With DFT-PBEsol, we obtain for a (111)-oriented surface of L12 FeNi3 in No. 221 (4.0 Å thick film) a net magnetic moment μ of 1.16 μB/atom.

Calculations on Heusler TiCo2Sn in Fm-3m with DFT (r2SCAN) yield a net magnetic moment μ of 0.50 μB/atom. Experiment gives it a saturation moment per atom of 0.49 μB (full Heusler).

Calculations on the (110) surface of HfCoIrSi2 in Cmme (4.8 Å film) with DFT-PBEsol yield a net magnetic moment μ of 0.00 μB/atom.

With DFT-PBEsol, we obtain for a (110)-oriented slab of Ni3Pd (thickness ≈ 8 Å, indexed as {111} in the underlying cubic cell, Pt substituted for the outermost Pd) a net magnetic moment μ of 0.62 μB/atom.

With DFT-PBEsol, we obtain for a (0001)-oriented slab of iron (about 10 Å thick, with cobalt in place of the outermost iron) (remark: doubtful) a net magnetic moment μ of 0.70 μB/atom.

With DFT-PBE, we obtain for CoFeInZr2 in No. 65 a net magnetic moment μ of 0.30 μB/atom.

With PBE+D3(BJ), we obtain for a freestanding sheet of cerium tritelluride in No. 63 (thickness 1 layer) a net magnetic moment μ of 0.19 μB/atom.

With RPBE, we obtain for L12 MnNi3 a net magnetic moment μ of 1.23 μB/atom. In experiments on it, the saturation moment per atom is 1.02 μB (Cu3Au type (L1_2)).

With DFT-PBE, we obtain for Ti2Fe3Ga in P63/mmc (remark: doubtful) a net magnetic moment μ of 0.54 μB/atom.

Calculations on Co3Ir in Imm2 with DFT-PBE yield a net magnetic moment μ of 1.31 μB/atom.

With DFT-PBEsol, we obtain for CoCu in No. 187 a net magnetic moment μ of 0.77 μB/atom.

Calculations on a (010)-oriented surface of GeMo2Si5V in No. 8 (9.0 Å thick film) with DFT (r2SCAN) yield a net magnetic moment μ of 0.09 μB/atom.